First-principles data

Crystal	Space group	Case	Method	Remark	Result
β-Si3N4(0001) (NH2: 6.0 nm⁻², NH: 6.0 nm⁻²)	-	band of the scissor of NH2 bonded to Si (mixed with the scissor of NH2 bonded to Hf; 3 modes per cell) at the reacting site before the step N-H* + N-Hf(NH2)3* → (N)2Hf(NH2)2* + NH3 (earlier: HfCl4 binds at N-H and loses Cl as HCl, then NH3 replaces the grafted group's Cl with NH2, releasing HCl (three times)), supercell cross-section 1.5 nm²	r2SCAN+rVV10	such values missed their lab check in r2SCAN+rVV10	intensity-weighted ⟨ν̃_harm⟩ 1577 cm-1; harmonic frequency ω of the deuterated analog (D for H) 1173 cm-1
NbN	P-6m2	Rh migration by the vacancy mechanism, on Nb's site, paired with a vacancy of Nb	RPBE on r2SCAN geometries	the same calculation in r2SCAN missed its lab check	activation energy of diffusion at a fixed vacancy concentration 1.93 eV
a Ga vacancy near the interface of pseudomorphic Al0.25Ga0.75N on GaN(0001)	-	1.0 Å into the Al0.25Ga0.75N from interface 2, the N face, (000-1), of GaN against Al0.25Ga0.75N, at a site bonded to 4 N	hybrid DFT (HSE06)	one site in one model; this method missed its lab check	vertical trap level above EV of GaN, charge state -1 → -2 2.39 eV; E(q = -2, geometry of q = -1) − E(q = -2, relaxed geometry) 0.64 eV; vertical trap level above EV of GaN, charge state -2 → -1 1.22 eV; E(q = -1, geometry of q = -2) − E(q = -1, relaxed geometry) 0.53 eV; ΔQ (-1/-2) 1.6 amu^½ Å
a-In-Zn-O (cation ratio In:Zn = 1:5)	-	Zn atom (bonded to 4 O at 1.93 to 2.01 Å), defect-free, melt-quenched sample 5	r2SCAN with semicore states	such values missed their lab check; a learned potential made the glass	C_Q (e²qQ/h) of ⁶⁷Zn -15.1 MHz
V segregant at the Σ3 (112)[1-10] STGB in bcc Mo	-	one impurity atom per 0.73 nm²	DFT (PBEsol)	only its sign in r2SCAN was checked against measurements	free-surface minus interface segregation energy per solute atom (Rice-Wang, negative = embrittling), with the most stable site on either fracture surface -0.17 eV
4H-silicon carbide	P63mc	O at the C position neighboring N at the C position, hexagonal–hexagonal C site pair, spin magnetic moment per defect of 0 μB at charge +3 and 1 μB at charge +2	DD-r2SCAN	the pair isn't bound at some charges; such values missed their lab check	vertical transition energy for radiative electron capture, initial charge state +3 1.20 eV; vertical defect-to-conduction-band transition energy, initial charge +2 2.97 eV; vertical luminescence energy for valence-band hole capture, initial defect charge +2 0.53 eV; vertical valence-band-to-defect transition energy, initial charge +3 2.30 eV
amorphous Ga2O3	-	O atom (bonded to 3 Ga at 1.87 to 1.92 Å), defect-free, melt-quenched sample 7	LAK on r2SCAN geometries	such values missed their lab check; a learned potential made the glass	¹⁷O C_Q 5.43 MHz
the reactant complex of the gas-phase protolysis CuI + CH3CH(CH3)OH → Cu(CH3CH(CH3)O) + HI	-	singlet	ωB97X-D3(BJ)	-	r(H–I) for the bond made in the reaction 4.82 Å; MBO of the H–I bond that forms in the reaction 0.00
amorphous SiO2 with an amorphous Hf0.5Zr0.5O2 overlayer	-	O atom (bonded to 1 Si at 1.65 Å and 2 Hf at 2.09 to 2.58 Å; 3.5 Å from the defect's centre; 0.9 Å into the amorphous SiO2 from the interface) at interstitial H (charge +1; 2.0 Å into the amorphous SiO2 from the interface) in a stack	PBEsol ΔSCF on HSE06 geometries	atoms' shifts narrowly missed their lab check; one small model of the interface; includes this model's interface dipole	core-hole screening part of the oxygen 1s XPS peak shift from the mean position inside the defect-free amorphous Hf0.5Zr0.5O2 layer 0.74 eV
TiN(111), with a full layer of O in the places of the next N, and H on one O in three	-	band of the O-H stretch of hydrogen-bonded OH bonded to three Ti (the lower in wavenumber of 2 such; one mode per cell) at the reacting site after the step O-H* + MoO2Cl2 → O-MoO2Cl* + HCl, 0.9 nm² cell	rev-vdW-DF2	an idealized termination; the product may have lower forms	d_avg of the bonds involved in the stretching mode 0.992 Å
bare (0001)-oriented cobalt surface	-	surface Co atom (bonded to 9 Co, and to Hf of the adsorbate; 0.2 Å below the adsorbate-free surface's top heavy atom) beside intact adsorbed HfI4, 1.19 nm⁻² coverage	r2SCAN+rVV10	-	smallest bonded Co–Co distance 2.30 Å; longest Co-Co bond distance 2.47 Å; bond length between surface Co and adsorbate Hf 2.31 Å
gaseous SeOF4	-	name: tetrafluorooxoselenium	G0W0@ωB97X-D3(BJ)//ωB97X-D3(BJ)	not checked against measurements	BE of occupied level 9 (levels counted from the highest, degeneracies grouped) 20.8 eV; BE of occupied level 10 (levels counted from the highest, degeneracies grouped) 25.1 eV; BE of occupied level 11 (levels counted from the highest, degeneracies grouped) 32.9 eV; BE of occupied level 12 (levels counted from the highest, degeneracies grouped) 38.3 eV; BE of occupied level 13 (levels counted from the highest, degeneracies grouped) 39.5 eV
one adsorbed S atom on an Ni(100) substrate	-	-	transition-state theory on RPBE	the same calculation in r2SCAN+rVV10 missed its lab check on barriers	hopping rate per path in the easiest direction at 25 °C 6e-06 s⁻¹; hopping rate per path in the easiest direction at 100 °C 0.024 s⁻¹; hopping rate per path in the easiest direction at 250 °C 310 s⁻¹; hopping rate per path in the easiest direction at 400 °C 59000 s⁻¹
disilicon dinitride oxide	Cmc21	Co at the Si position, charge +1, spin 3, about C1 symmetry, nucleus: Si with 1 O at 1.61 Å and 3 N at 1.71 to 1.76 Å, 3.22 Å from the atom with the most spin, mean of 2 alike	DD-PBE0 on HSE06 geometries	-	spin density integrated over the atom's Voronoi cell 0.005 electrons
the reaction AlFI3* → AlFI2* + I* on Al-terminated D023-ZrAl3(110)	-	-	optB88-vdW//rev-vdW-DF2	this method puts whole depositions too far uphill	energy of reaction with all species adsorbed separately -1.09 eV
amorphous GeSe	-	reaction Ge-Ge + CH3OH → Ge-OCH3 + H-Ge of one molecule with one Ge-Ge bond, at one 2.72 Å bond picked as typical, with the attacked Ge bonded to 2 Se and 1 Ge, and the leaving Ge to 2 Se and 2 Ge at angles of 114°, 115° and 127° to the bond	r2SCAN on r2SCAN+rVV10 geometries	the same calculation in r2SCAN+rVV10 missed its lab check on reaction energies; a learned potential made the glass; includes a lasting rearrangement of the glass	ΔEr with respect to the isolated gas molecule and the empty glass host (exothermic if < 0) 1.44 eV
H-terminated Si(111) with 7.8 H per nm² replaced by F	-	one impact of a neutral 25 eV Ar atom, along the normal, straight-in line passing 1.72 Å from F (z = +1.6 Å) and 1.72 Å from Si (z = 0), z from the top, slab at 0 K, depth convention positive below the host's highest atom	r2SCAN molecular dynamics	one trajectory, not a mean	distance from the projectile to the nearest atom at 39.3 fs 1.61 Å; distance from the projectile to the nearest atom at 45.3 fs 1.81 Å; distance from the projectile to the nearest atom at 109.6 fs 2.84 Å; distance from the projectile to the nearest atom at 157.6 fs 2.90 Å; distance from the projectile to the nearest atom at 205.6 fs 3.00 Å; distance from the projectile to the nearest atom at 253.6 fs 3.59 Å
fluorine substituting for oxygen in amorphous indium gallium oxide with In:Ga = 1:1	-	original O-site coordination: 1 Ga + 2 In at 1.83, 2.11 and 2.16 Å, respectively	HISS	a learned potential made the glass; not checked against measurements; one site in one model	Fermi level, counted upwards from the conduction band minimum, at which the ion takes two electrons and parts into a neutral O vacancy and a distant ion (charge +1) 0.38 eV
a-In-Ga-O (cation ratio In:Ga = 2:1)	-	In atom (with a share of the trapped electrons; neighbours O at 2.16, 2.25, 2.25 and 2.27 Å; nearest metal In at 2.86 Å; 1.89 Å from the defect) at an O vacancy holding one H (charge -1; as H on metal; the missing O was bonded to 3 In and 1 Ga; nearest metals In at 1.9 Å, Ga at 2.1 Å, In at 2.1 Å, In at 2.6 Å and In at 3.3 Å)	r2SCAN ΔSCF	not checked against measurements; a learned potential made the glass; the structure isn't a minimum in HSE06; it may ionize in a larger cell; metals trap two of the electrons, and in HSE06 such forms are almost never as stable as charge +1; without the cell's charged background, about 0.2 eV higher per unit of positive charge	EB(In 3d) − ⟨EB(In 3d, defect-free film)⟩ -0.38 eV
gas-phase reaction of Cu(acac)2 with SiHCl3 to form Cu(SiCl3)(acac) and acetylacetone (Hacac)	-	Hacac: acetylacetone (enol), acac: acetylacetonate	PBE0-D3(BJ)//ωB97X-D3(BJ)	not checked against measurements	ΔH‡ (298 K, doublet path, vs. separated reactants) 110.8 kJ mol⁻¹
Pbcn-phase HfO2 with Al and W substituting 12.5% and 6.25% of the cations, respectively	-	cell and ions relaxed to zero stress, single Hf26Al4W2O64 SQS cell	HSE06 on r2SCAN+rVV10 geometries	not checked against measurements	top of the occupied states relative to that of the polar Pca2_1 phase, anion-aligned -0.07 eV; ΔE_CBM vs polar Pca21 phase (anion alignment) 0.15 eV
Ru(cyclo[CH2CHCHCHCHCH]) on O-precovered Ru(10-15) (11.8 O atoms/nm²)	-	cell cross-section 1.35 nm^2	rev-vdW-DF2	the layer rearranges into a higher form than its reference, and a lower one may exist; the search may have missed a lower arrangement of the layer	net adsorbate charge (Bader partitioning of the electron density) 0.56 e; adsorption-induced work function change -1.19 eV; highest harmonic vibrational frequency of the adsorbate 3112 cm-1
interstitial O near the interface of SiO2 on Si0.75Ge0.25(001) strained to Si	-	3.7 Å into the amorphous SiO2 from interface 2, bonded to 1 O + 1 Si at charge 0, bonded to 2 Si at charge -2	hybrid DFT (HSE06)	one site in one model; one charge is only metastable; its depth differs with its charge; this method missed its lab check; includes rebonding	ΔQ (0/-1) 15.1 amu^½ Å
cation-terminated In0.5Ga0.5As(001)/Al2O3 heterostructure	-	As atom (bonded to 1 Si at 2.52 Å, 1 Ga at 2.59 Å and 2 In at 2.63 to 2.67 Å; bonded to the added Si; 1.9 Å into the In0.5Ga0.5As from the interface) at a Ga dangling bond (backed by two As and one O) with Si in place of the Ga (charge +1; spin moment 1 μB; 0.5 Å into the In0.5Ga0.5As from the interface) in a stack	PBEsol ΔSCF on HSE06 geometries	atoms' shifts narrowly missed their lab check; one small model of the interface; the alloy is an ordered stand-in; the defect has rebonded away from its first site	As 3d initial-state shift referenced to the same atom without the defect 0.52 eV; ΔEB^final(As 3d), screening term only, vs. the same atom without the defect -0.16 eV
interstitial H near the interface of SiO2 on the polar faces of Al0.25Ga0.75N	-	0.0 Å into the amorphous SiO2 from interface 2, the N face, (000-1), of Al0.25Ga0.75N against SiO2, bonded to 1 O at charge +1, bonded to 1 N at charge -1	HISS	one site in one model; shallow levels aren't counted; the H stays a proton, with its electrons on the stack's own atoms; its depth differs with its charge	stable charge state at the VBM of Al0.25Ga0.75N 1 e; stable defect charge state at EF = EC of Al0.25Ga0.75N -1 e
formation of Ta(GeH2Br)Br4 from TaBr5 and GeH2 via gas-phase insertion	-	-	ωB97X-D3(BJ)	the bond is only partly broken in the product	q(Ta) (Hirshfeld, product) 0.37 e; q(Ge) (Hirshfeld, product) 0.18 e
amorphous In-Ga-Zn oxide (In:Ga:Zn = 1:1:4)	-	Zn atom (with a share of the trapped electrons; neighbours O at 2.03, 2.03 and 2.10 Å; nearest metal Ga at 2.49 Å; 1.74 Å from the defect) at an O vacancy holding one H (charge -1; as H on metal; the missing O was bonded to 1 Ga and 2 Zn; nearest metals Ga at 1.6 Å, Zn at 1.7 Å, Zn at 2.3 Å, Zn at 3.1 Å and Zn at 3.2 Å)	DFT (r2SCAN)	such values missed their lab check; a learned potential made the glass; metals trap two of the electrons, and in HSE06 such forms are almost never as stable as charge +1; the sign means little, as η is near 1	C_Q (e²qQ/h) of ⁶⁷Zn -16.7 MHz; quadrupolar asymmetry 0.99
dinickel silicide	Pnma	He bound to the Si vacancy	PBEsol on rescaled r2SCAN geometries	not checked against measurements	log10 of the vacancy concentration per host atom required to trap 50% of the He at 100 °C -37.2; log10 of the vacancy concentration per host atom required to trap 50% of the He at 400 °C -21.0; log10 of the vacancy concentration per host atom required to trap 50% of the He at 800 °C -13.5
amorphous Ga-Zn oxide (Ga:Zn = 1:1)	-	O atom (bonded to 2 Ga and 1 Zn; 2.94 Å from the defect) at interstitial H (charge +1; as a hydroxyl; nearest metals Zn at 2.3 Å, Ga at 2.6 Å, Ga at 2.6 Å, Zn at 2.6 Å and Zn at 2.7 Å)	HSE06 on r2SCAN geometries	such values missed their lab check; a learned potential made the glass	¹⁷O C_Q 5.81 MHz
O vacancy near the interface of nitrided SiO2 on 4H-SiC(11-20)	-	5.3 Å from interface 1 in a-SiO2, coordinated by 2 Si	DFT (r2SCAN)	one site in one model; the same calculation in HSE06 missed its lab check	effective correlation energy U_eff at charge state +1 -0.82 eV
gaseous MnCp(CO)(OH2)	-	name: aqua(carbonyl)(cyclopentadienyl)manganese	ωB97M-V//ωB97X-D3(BJ)	a ground state's spin is unsure	ΔE_relax (cation, neutral geometry → cation geometry) -0.62 eV
bare α-Al2O3(1-102)	-	ordered monolayer of the amine C12H27N (R-NH2 → RNH2*, R = dodecyl)	r2SCAN+rVV10 on rev-vdW-DF2 geometries	this kind of calculation missed its lab check	grafting density that minimizes the energy per molecule (candidates 2.74 and 4.11) 4.11 molecules/nm²